Task: estimate the PBEsol ΔSCF on r²SCAN+rVV10 geometries result for an N atom (bonded to H and 2 C, and to Al of the surface) of intact adsorbed HNEt2 on amorphous Al2O3 with a surface OH density of 7.2 nm⁻² (adsorbed at a surface density of 0.90 × 10¹⁴ per cm²) (remark: not checked against measurements; one small patch, and a learned potential made the glass; the surface is metastable, as it has a lower form).
Answer: core-level N 1s binding-energy shift (relative to N bonded to H and 2 C in gaseous HNEt2) 1.13 eV

Q: What does PBEsol ΔSCF on HSE06 geometries give for an N atom (bonded to 4 Si at 1.80 to 2.03 Å; 2.0 Å from the defect's centre; 5.5 Å into the amorphous Si3N4 from the interface) at a Si dangling bond (backed by three N) (charge +1; 6.4 Å into the amorphous Si3N4 from the interface) in a stack of SiO2/Si3N4 stack (structure 2) (remark: atoms' shifts narrowly missed their lab check; one small model of the interface)?
A: The N 1s chemical shift from the average binding energy in the bulk-like region of the amorphous Si3N4 in the absence of the defect is 1.93 eV, the initial-state (IS) core-level shift ΔE_IS of N 1s, with the mean binding energy inside the defect-free amorphous Si3N4 taken as zero is 2.20 eV and the N 1s CLS, screening part (ref. mean line inside defect-free a-Si3N4) is -0.27 eV.